DFT results

crystal; space group; system; method; remark; energy of adsorption per oxygen atom from 1/2 O2, negative when bound, neglecting zero-point vibrations [eV]
Al3Sc (scandium trialuminide); Pm-3m; suspended (110)-oriented film, 1.3 nm in thickness,, thickness 9 atomic layers, two Al-terminated surfaces, plus an ordered top-side O adlayer, areal density 4.2 at./nm²; RPBE on rescaled r2SCAN geometries; not checked against measurements; -3.84
TiN (titanium nitride); Fm-3m; suspended (100)-oriented film, 1.06 nm in thickness,, 5-atomic-layer slab, ordered O adsorption on the top side at a coverage of 5.6 × 10¹⁴ atoms/cm²; RPBE on rescaled r2SCAN geometries; "not checked against measurements; partly reconstructed from the ideal cut"; -2.42